Relaxed structures from a DFT study of Al(C2H5)3 adsorbed on Al-terminated γ-TiAl(110) precovered with 7.3 Br per nm²

They can include metastable forms and reference structures, such as a clean host or a free molecule. Learned potentials proposed many of the starting structures, and made any amorphous part.

A slab (Al49Br10C6H15Ti36), relaxed in rev-vdW-DF2 with the first 48 atoms held:
116
Lattice="12.1905 0 0 -4.0635 11.2331 0 0 0 27.5" pbc="T T F"
Al 0 1.404 6
Al 4.064 1.404 6
Al 8.127 1.404 6
Al 0 4.212 6
Al 4.064 4.212 6
Al 8.127 4.212 6
Al 0 7.021 6
Al 4.064 7.021 6
Al 8.127 7.021 6
Al 0 9.829 6
Al 4.064 9.829 6
Al 8.127 9.829 6
Ti 2.032 0 7.404
Ti 6.095 0 7.404
Ti 10.159 0 7.404
Ti 2.032 2.808 7.404
Ti 6.095 2.808 7.404
Ti 10.159 2.808 7.404
Ti -2.032 5.617 7.404
Ti 2.032 5.617 7.404
Ti 6.095 5.617 7.404
Ti -2.032 8.425 7.404
Ti 2.032 8.425 7.404
Ti 6.095 8.425 7.404
Al 0 1.404 8.808
Al 4.064 1.404 8.808
Al 8.127 1.404 8.808
Al 0 4.212 8.808
Al 4.064 4.212 8.808
Al 8.127 4.212 8.808
Al 0 7.021 8.808
Al 4.064 7.021 8.808
Al 8.127 7.021 8.808
Al 0 9.829 8.808
Al 4.064 9.829 8.808
Al 8.127 9.829 8.808
Ti 2.032 0 10.212
Ti 6.095 0 10.212
Ti 10.159 0 10.212
Ti 2.032 2.808 10.212
Ti 6.095 2.808 10.212
Ti 10.159 2.808 10.212
Ti -2.032 5.617 10.212
Ti 2.032 5.617 10.212
Ti 6.095 5.617 10.212
Ti -2.032 8.425 10.212
Ti 2.032 8.425 10.212
Ti 6.095 8.425 10.212
Al 8.136 1.407 11.589
Al 4.053 4.18 11.637
Al 8.128 4.235 11.572
Al 0.015 7.006 11.626
Al 4.069 7.008 11.581
Al 8.106 7.076 11.586
Al 4.066 9.835 11.585
Al 0.011 1.419 11.735
Al 4.057 1.361 11.689
Al 0.013 4.194 11.719
Al 0.004 9.82 11.691
Al 8.113 9.867 11.681
Ti 6.158 2.805 12.928
Ti 6.046 5.648 12.931
Ti 10.086 5.689 12.93
Ti 2.12 5.625 12.988
Ti -2.058 8.432 13.016
Ti 2.104 8.368 13.004
Ti 6.031 8.463 12.975
Ti 2.103 11.217 13.031
Ti 10.09 0.048 13.08
Ti 2.117 2.749 13.121
Ti 10.03 2.854 13.088
Ti -2.054 11.183 13.085
Al 0.091 7.127 14.341
Al 7.927 7.066 14.325
Al 4.054 9.811 14.306
Al 8.038 4.269 14.375
Al 7.993 1.43 14.469
Al 4.211 7.042 14.451
Al 4.738 4.224 14.71
Al 4.849 1.389 14.811
Al 1.118 9.789 15.041
Al -1.101 4.171 15.102
Al 6.979 9.766 15.144
Br 2.12 4.422 15.234
Br 2.323 1.255 15.304
Al 10.641 1.349 15.323
Br -2.387 9.379 15.347
Br 7.945 5.664 16.547
Br -0.535 6.131 16.595
Br 8.483 1.147 16.92
Br 5.003 2.911 16.887
Br 3.91 6.933 17.115
H 6.734 8.197 17.058
C 6.704 9.303 17.136
Br -0.458 2.606 17.157
H 5.673 9.716 17.182
Br 0.792 9.808 17.345
H 7.756 10.987 18.042
H 8.668 9.463 18.065
C 7.664 9.899 18.173
Al 5.339 8.182 18.701
H 3.602 10.071 18.755
H 5.861 5.012 18.94
H 7.515 6.921 19.245
H 7.363 9.736 19.224
C 4.177 9.531 19.525
C 6.513 6.959 19.707
C 5.974 5.533 19.902
H 2.542 8.155 20.035
H 4.796 10.293 20.034
H 4.985 5.529 20.387
H 6.645 4.923 20.527
C 3.211 8.876 20.531
H 6.664 7.438 20.693
H 2.568 9.621 21.026
H 3.747 8.333 21.326

A slab (Al49Br10C6H15Ti36), relaxed in rev-vdW-DF2 with the first 48 atoms held:
116
Lattice="12.1905 0 0 -4.0635 11.2331 0 0 0 27.5" pbc="T T F"
Al 0 1.404 6
Al 4.064 1.404 6
Al 8.127 1.404 6
Al 0 4.212 6
Al 4.064 4.212 6
Al 8.127 4.212 6
Al 0 7.021 6
Al 4.064 7.021 6
Al 8.127 7.021 6
Al 0 9.829 6
Al 4.064 9.829 6
Al 8.127 9.829 6
Ti 2.032 0 7.404
Ti 6.095 0 7.404
Ti 10.159 0 7.404
Ti 2.032 2.808 7.404
Ti 6.095 2.808 7.404
Ti 10.159 2.808 7.404
Ti -2.032 5.617 7.404
Ti 2.032 5.617 7.404
Ti 6.095 5.617 7.404
Ti -2.032 8.425 7.404
Ti 2.032 8.425 7.404
Ti 6.095 8.425 7.404
Al 0 1.404 8.808
Al 4.064 1.404 8.808
Al 8.127 1.404 8.808
Al 0 4.212 8.808
Al 4.064 4.212 8.808
Al 8.127 4.212 8.808
Al 0 7.021 8.808
Al 4.064 7.021 8.808
Al 8.127 7.021 8.808
Al 0 9.829 8.808
Al 4.064 9.829 8.808
Al 8.127 9.829 8.808
Ti 2.032 0 10.212
Ti 6.095 0 10.212
Ti 10.159 0 10.212
Ti 2.032 2.808 10.212
Ti 6.095 2.808 10.212
Ti 10.159 2.808 10.212
Ti -2.032 5.617 10.212
Ti 2.032 5.617 10.212
Ti 6.095 5.617 10.212
Ti -2.032 8.425 10.212
Ti 2.032 8.425 10.212
Ti 6.095 8.425 10.212
Al 8.136 1.409 11.589
Al 4.053 4.18 11.637
Al 8.128 4.237 11.573
Al 0.015 7.005 11.624
Al 4.067 7.008 11.581
Al 8.107 7.079 11.589
Al 4.064 9.836 11.584
Al 0.009 1.417 11.735
Al 4.057 1.362 11.688
Al 0.012 4.192 11.719
Al 0.004 9.821 11.688
Al 8.112 9.865 11.684
Ti 6.157 2.808 12.928
Ti 6.045 5.651 12.933
Ti 10.087 5.69 12.93
Ti 2.117 5.622 12.986
Ti -2.047 8.433 13.017
Ti 2.098 8.368 13.001
Ti 6.024 8.463 12.976
Ti 2.101 11.219 13.03
Ti 10.085 0.048 13.082
Ti 2.116 2.745 13.12
Ti 10.029 2.854 13.089
Ti -2.056 11.182 13.083
Al 0.091 7.123 14.343
Al 7.927 7.073 14.327
Al 4.046 9.812 14.305
Al 8.038 4.273 14.375
Al 4.201 7.041 14.449
Al 7.99 1.432 14.47
Al 4.734 4.225 14.709
Al 4.848 1.391 14.809
Al 1.106 9.791 15.033
Al -1.1 4.171 15.102
Br 2.112 4.413 15.23
Al 6.959 9.765 15.152
Br 2.324 1.245 15.303
Al 10.637 1.35 15.325
Br -2.415 9.369 15.35
Br 7.938 5.678 16.548
Br -0.535 6.128 16.598
Br 8.475 1.165 16.92
Br 4.997 2.914 16.886
Br 3.866 6.938 17.102
H 6.685 8.196 17.062
C 6.666 9.303 17.141
Br -0.455 2.599 17.158
H 5.639 9.727 17.182
Br 0.76 9.818 17.334
H 8.626 9.44 18.081
H 7.733 10.974 18.052
C 7.627 9.887 18.184
Al 5.276 8.196 18.696
H 3.553 10.098 18.708
H 5.766 5.025 18.956
H 7.317 9.73 19.233
H 7.434 6.917 19.269
C 4.104 9.555 19.492
C 6.429 6.97 19.721
C 5.87 5.551 19.917
H 2.445 8.195 19.965
H 4.718 10.312 20.014
H 4.874 5.561 20.388
C 3.108 8.912 20.476
H 6.526 4.937 20.555
H 6.575 7.451 20.707
H 2.459 9.665 20.951
H 3.619 8.367 21.287

A slab (Al49Br10C6H15Ti36), relaxed in rev-vdW-DF2 with the first 48 atoms held:
116
Lattice="12.1905 0 0 -4.0635 11.2331 0 0 0 27.5" pbc="T T F"
Al 0 1.404 6
Al 4.064 1.404 6
Al 8.127 1.404 6
Al 0 4.212 6
Al 4.064 4.212 6
Al 8.127 4.212 6
Al 0 7.021 6
Al 4.064 7.021 6
Al 8.127 7.021 6
Al 0 9.829 6
Al 4.064 9.829 6
Al 8.127 9.829 6
Ti 2.032 0 7.404
Ti 6.095 0 7.404
Ti 10.159 0 7.404
Ti 2.032 2.808 7.404
Ti 6.095 2.808 7.404
Ti 10.159 2.808 7.404
Ti -2.032 5.617 7.404
Ti 2.032 5.617 7.404
Ti 6.095 5.617 7.404
Ti -2.032 8.425 7.404
Ti 2.032 8.425 7.404
Ti 6.095 8.425 7.404
Al 0 1.404 8.808
Al 4.064 1.404 8.808
Al 8.127 1.404 8.808
Al 0 4.212 8.808
Al 4.064 4.212 8.808
Al 8.127 4.212 8.808
Al 0 7.021 8.808
Al 4.064 7.021 8.808
Al 8.127 7.021 8.808
Al 0 9.829 8.808
Al 4.064 9.829 8.808
Al 8.127 9.829 8.808
Ti 2.032 0 10.212
Ti 6.095 0 10.212
Ti 10.159 0 10.212
Ti 2.032 2.808 10.212
Ti 6.095 2.808 10.212
Ti 10.159 2.808 10.212
Ti -2.032 5.617 10.212
Ti 2.032 5.617 10.212
Ti 6.095 5.617 10.212
Ti -2.032 8.425 10.212
Ti 2.032 8.425 10.212
Ti 6.095 8.425 10.212
Al 8.136 1.408 11.589
Al 4.053 4.18 11.637
Al 8.128 4.237 11.573
Al 0.015 7.005 11.624
Al 4.068 7.008 11.581
Al 8.107 7.079 11.588
Al 4.065 9.836 11.584
Al 0.009 1.418 11.735
Al 4.057 1.362 11.688
Al 0.012 4.192 11.719
Al 0.004 9.821 11.688
Al 8.112 9.865 11.683
Ti 6.157 2.807 12.928
Ti 6.045 5.651 12.932
Ti 10.087 5.69 12.93
Ti 2.117 5.623 12.986
Ti -2.048 8.433 13.017
Ti 2.099 8.369 13.001
Ti 6.025 8.463 12.976
Ti 2.102 11.219 13.03
Ti 10.086 0.048 13.081
Ti 2.116 2.745 13.12
Ti 10.029 2.854 13.088
Ti -2.057 11.182 13.083
Al 0.091 7.124 14.343
Al 7.927 7.072 14.327
Al 4.048 9.812 14.305
Al 8.037 4.273 14.375
Al 4.202 7.041 14.448
Al 7.99 1.432 14.469
Al 4.734 4.225 14.708
Al 4.847 1.391 14.809
Al 1.109 9.79 15.035
Al -1.102 4.173 15.103
Br 2.114 4.414 15.23
Al 6.961 9.766 15.151
Br 2.323 1.246 15.303
Al 10.638 1.351 15.325
Br -2.413 9.37 15.351
Br 7.939 5.676 16.549
Br -0.535 6.129 16.598
Br 8.477 1.163 16.92
Br 4.998 2.913 16.885
Br 3.871 6.935 17.103
H 6.694 8.197 17.064
C 6.668 9.305 17.14
Br -0.455 2.602 17.157
H 5.638 9.722 17.178
Br 0.764 9.817 17.336
H 8.626 9.463 18.078
H 7.713 10.986 18.057
C 7.622 9.897 18.184
Al 5.281 8.195 18.697
H 3.558 10.097 18.708
H 5.784 5.025 18.948
H 7.316 9.731 19.234
H 7.443 6.924 19.272
C 4.107 9.551 19.493
C 6.436 6.971 19.721
C 5.884 5.548 19.911
H 2.446 8.19 19.955
H 4.718 10.307 20.019
H 4.886 5.552 20.379
H 6.541 4.936 20.549
C 3.106 8.905 20.47
H 6.577 7.45 20.708
H 2.455 9.657 20.945
H 3.614 8.359 21.282

A slab (Al49Br10C6H15Ti36), relaxed in rev-vdW-DF2 with the first 48 atoms held:
116
Lattice="12.1905 0 0 -4.0635 11.2331 0 0 0 27.5" pbc="T T F"
Al 0 1.404 6
Al 4.064 1.404 6
Al 8.127 1.404 6
Al 0 4.212 6
Al 4.064 4.212 6
Al 8.127 4.212 6
Al 0 7.021 6
Al 4.064 7.021 6
Al 8.127 7.021 6
Al 0 9.829 6
Al 4.064 9.829 6
Al 8.127 9.829 6
Ti 2.032 0 7.404
Ti 6.095 0 7.404
Ti 10.159 0 7.404
Ti 2.032 2.808 7.404
Ti 6.095 2.808 7.404
Ti 10.159 2.808 7.404
Ti -2.032 5.617 7.404
Ti 2.032 5.617 7.404
Ti 6.095 5.617 7.404
Ti -2.032 8.425 7.404
Ti 2.032 8.425 7.404
Ti 6.095 8.425 7.404
Al 0 1.404 8.808
Al 4.064 1.404 8.808
Al 8.127 1.404 8.808
Al 0 4.212 8.808
Al 4.064 4.212 8.808
Al 8.127 4.212 8.808
Al 0 7.021 8.808
Al 4.064 7.021 8.808
Al 8.127 7.021 8.808
Al 0 9.829 8.808
Al 4.064 9.829 8.808
Al 8.127 9.829 8.808
Ti 2.032 0 10.212
Ti 6.095 0 10.212
Ti 10.159 0 10.212
Ti 2.032 2.808 10.212
Ti 6.095 2.808 10.212
Ti 10.159 2.808 10.212
Ti -2.032 5.617 10.212
Ti 2.032 5.617 10.212
Ti 6.095 5.617 10.212
Ti -2.032 8.425 10.212
Ti 2.032 8.425 10.212
Ti 6.095 8.425 10.212
Al 8.136 1.408 11.589
Al 4.053 4.18 11.637
Al 8.128 4.237 11.573
Al 0.016 7.005 11.624
Al 4.067 7.008 11.581
Al 8.107 7.079 11.588
Al 4.064 9.836 11.584
Al 0.01 1.417 11.735
Al 4.057 1.362 11.688
Al 0.012 4.192 11.718
Al 0.004 9.821 11.688
Al 8.112 9.865 11.683
Ti 6.157 2.807 12.928
Ti 6.045 5.65 12.932
Ti 10.088 5.69 12.93
Ti 2.117 5.623 12.986
Ti -2.047 8.432 13.016
Ti 2.099 8.368 13.001
Ti 6.025 8.463 12.976
Ti 2.102 11.219 13.03
Ti 10.086 0.048 13.081
Ti 2.116 2.745 13.12
Ti 10.029 2.854 13.088
Ti -2.056 11.182 13.083
Al 0.091 7.122 14.343
Al 7.927 7.072 14.326
Al 4.048 9.812 14.305
Al 8.037 4.272 14.374
Al 4.202 7.041 14.449
Al 7.991 1.432 14.469
Al 4.734 4.225 14.708
Al 4.848 1.391 14.809
Al 1.107 9.79 15.034
Al -1.101 4.172 15.102
Al 6.963 9.765 15.15
Br 2.114 4.415 15.231
Br 2.324 1.247 15.303
Al 10.638 1.35 15.325
Br -2.411 9.371 15.349
Br 7.939 5.675 16.547
Br -0.535 6.127 16.599
Br 8.477 1.163 16.92
Br 4.998 2.913 16.885
Br 3.872 6.938 17.103
H 6.694 8.195 17.059
C 6.672 9.302 17.139
Br -0.453 2.6 17.157
H 5.644 9.724 17.18
Br 0.765 9.816 17.336
H 8.634 9.447 18.075
H 7.731 10.977 18.052
C 7.632 9.889 18.181
Al 5.287 8.194 18.696
H 3.562 10.093 18.709
H 5.773 5.021 18.954
H 7.327 9.726 19.231
H 7.444 6.91 19.266
C 4.117 9.553 19.493
C 6.439 6.965 19.719
C 5.878 5.547 19.915
H 2.462 8.19 19.974
H 4.73 10.312 20.012
H 4.881 5.559 20.385
C 3.124 8.91 20.481
H 6.532 4.933 20.554
H 6.587 7.446 20.705
H 2.474 9.663 20.955
H 3.637 8.37 21.292

A slab (Al49Br10C6H15Ti36), relaxed in rev-vdW-DF2 with the first 48 atoms held:
116
Lattice="12.1905 0 0 -4.0635 11.2331 0 0 0 27.5" pbc="T T F"
Al 0 1.404 6
Al 4.064 1.404 6
Al 8.127 1.404 6
Al 0 4.212 6
Al 4.064 4.212 6
Al 8.127 4.212 6
Al 0 7.021 6
Al 4.064 7.021 6
Al 8.127 7.021 6
Al 0 9.829 6
Al 4.064 9.829 6
Al 8.127 9.829 6
Ti 2.032 0 7.404
Ti 6.095 0 7.404
Ti 10.159 0 7.404
Ti 2.032 2.808 7.404
Ti 6.095 2.808 7.404
Ti 10.159 2.808 7.404
Ti -2.032 5.617 7.404
Ti 2.032 5.617 7.404
Ti 6.095 5.617 7.404
Ti -2.032 8.425 7.404
Ti 2.032 8.425 7.404
Ti 6.095 8.425 7.404
Al 0 1.404 8.808
Al 4.064 1.404 8.808
Al 8.127 1.404 8.808
Al 0 4.212 8.808
Al 4.064 4.212 8.808
Al 8.127 4.212 8.808
Al 0 7.021 8.808
Al 4.064 7.021 8.808
Al 8.127 7.021 8.808
Al 0 9.829 8.808
Al 4.064 9.829 8.808
Al 8.127 9.829 8.808
Ti 2.032 0 10.212
Ti 6.095 0 10.212
Ti 10.159 0 10.212
Ti 2.032 2.808 10.212
Ti 6.095 2.808 10.212
Ti 10.159 2.808 10.212
Ti -2.032 5.617 10.212
Ti 2.032 5.617 10.212
Ti 6.095 5.617 10.212
Ti -2.032 8.425 10.212
Ti 2.032 8.425 10.212
Ti 6.095 8.425 10.212
Al 8.141 1.406 11.572
Al 8.129 4.231 11.565
Al 0.018 7.041 11.619
Al 4.061 6.986 11.599
Al 8.099 7.076 11.581
Al 4.069 9.821 11.58
Al 0.017 1.425 11.704
Al 4.054 1.365 11.703
Al 0.016 4.213 11.695
Al 4.049 4.166 11.656
Al 0.004 9.825 11.703
Al 8.11 9.857 11.681
Ti 6.185 2.778 12.931
Ti 6.06 5.606 12.916
Ti 10.093 5.752 12.885
Ti 10.127 0.041 12.984
Ti 10.087 2.855 13.022
Ti 2.075 5.612 13.007
Ti 2.137 8.371 13.016
Ti 6.027 8.427 12.99
Ti 2.11 11.195 13.008
Ti 2.082 2.764 13.14
Ti -2.08 8.458 13.062
Ti -2.07 11.204 13.098
Al 8.133 1.433 14.426
Al 8.118 4.225 14.37
Al 7.886 7.045 14.361
Al 0.072 7.093 14.353
Al 4.119 9.819 14.427
Al 4.343 7.012 14.595
Al -0.79 4.304 14.743
Al 7.438 9.818 14.711
Al 4.847 4.194 14.773
Al 4.927 1.367 14.851
Al 11.195 1.45 14.967
Al 1.141 9.755 15.065
Br 2.349 1.258 15.33
Br 2.253 4.434 15.267
Br -2.339 9.348 15.462
Br 8.017 5.571 16.475
Br 8.152 0.102 16.581
Br -0.462 5.881 16.623
Br 5.118 2.856 16.916
Br 4.154 7.028 16.947
H 7.346 9.808 16.974
Br -0.726 2.032 17.28
Br 0.709 9.642 17.331
H 5.973 9.712 18.082
C 7.075 9.708 18.065
H -2.004 10.927 18.103
H 7.077 7.506 18.221
H 8.683 8.254 18.44
H 2.124 2.206 18.623
C 7.604 8.383 18.626
Al 11.907 0.038 19.048
C 1.698 0.095 19.068
H 3.496 1.343 19.34
C 2.397 1.431 19.36
H 7.467 8.345 19.721
H -2.035 10.575 19.812
H 9.738 0.892 20.07
H 2.122 1.828 20.349
H -0.91 2.934 20.344
C 10.763 0.801 20.475
C 11.204 2.134 21.099
H 10.683 0.032 21.268
H 0.002 2.052 21.575
H 10.502 2.489 21.871

A slab (Al48Br10Ti36), relaxed in rev-vdW-DF2 with the first 48 atoms held:
94
Lattice="12.1905 0 0 -4.0635 11.2331 0 0 0 27.5" pbc="T T F"
Al 0 1.404 6
Al 4.064 1.404 6
Al 8.127 1.404 6
Al 0 4.212 6
Al 4.064 4.212 6
Al 8.127 4.212 6
Al 0 7.021 6
Al 4.064 7.021 6
Al 8.127 7.021 6
Al 0 9.829 6
Al 4.064 9.829 6
Al 8.127 9.829 6
Ti 2.032 0 7.404
Ti 6.095 0 7.404
Ti 10.159 0 7.404
Ti 2.032 2.808 7.404
Ti 6.095 2.808 7.404
Ti 10.159 2.808 7.404
Ti -2.032 5.617 7.404
Ti 2.032 5.617 7.404
Ti 6.095 5.617 7.404
Ti -2.032 8.425 7.404
Ti 2.032 8.425 7.404
Ti 6.095 8.425 7.404
Al 0 1.404 8.808
Al 4.064 1.404 8.808
Al 8.127 1.404 8.808
Al 0 4.212 8.808
Al 4.064 4.212 8.808
Al 8.127 4.212 8.808
Al 0 7.021 8.808
Al 4.064 7.021 8.808
Al 8.127 7.021 8.808
Al 0 9.829 8.808
Al 4.064 9.829 8.808
Al 8.127 9.829 8.808
Ti 2.032 0 10.212
Ti 6.095 0 10.212
Ti 10.159 0 10.212
Ti 2.032 2.808 10.212
Ti 6.095 2.808 10.212
Ti 10.159 2.808 10.212
Ti -2.032 5.617 10.212
Ti 2.032 5.617 10.212
Ti 6.095 5.617 10.212
Ti -2.032 8.425 10.212
Ti 2.032 8.425 10.212
Ti 6.095 8.425 10.212
Al 8.132 1.414 11.575
Al 4.054 4.174 11.63
Al 8.132 4.236 11.576
Al 0.007 7.015 11.637
Al 4.066 6.997 11.58
Al 8.11 7.065 11.59
Al 4.067 9.834 11.57
Al 0.02 1.436 11.723
Al 4.064 1.363 11.679
Al 0.011 4.203 11.721
Al 0.001 9.811 11.7
Al 8.112 9.873 11.69
Ti 6.165 2.794 12.93
Ti 6.037 5.617 12.918
Ti 10.084 5.702 12.948
Ti 10.089 0.084 13.009
Ti 2.115 5.616 12.982
Ti 2.128 8.373 12.99
Ti 6.03 8.432 12.962
Ti 2.116 11.208 13.026
Ti 2.13 2.775 13.113
Ti 10.034 2.857 13.087
Ti -2.097 8.446 13.076
Ti -2.034 11.21 13.062
Al 0.111 7.149 14.343
Al 4.096 9.815 14.292
Al 8.042 4.252 14.393
Al 7.863 7.038 14.366
Al 8.007 1.417 14.459
Al 4.335 7.035 14.579
Al 7.534 9.849 14.588
Al 4.771 4.207 14.74
Al 4.874 1.374 14.823
Al -1.105 4.12 15.119
Al 1.178 9.78 15.057
Br 2.199 4.44 15.241
Br 2.324 1.247 15.284
Al 10.667 1.271 15.313
Br -2.366 9.321 15.536
Br 7.924 5.668 16.542
Br -0.517 6.073 16.571
Br 8.585 0.886 16.869
Br 5.052 2.865 16.895
Br 4.119 7.117 16.927
Br -0.443 2.533 17.129
Br 0.821 9.815 17.344
